Computed values

[r2SCAN+rVV10] Ca3Re2O7 (I4/mmm, #139) (remark: doubtful: it includes the strain energy of another functional's geometry): formation energy = -2.3 eV/atom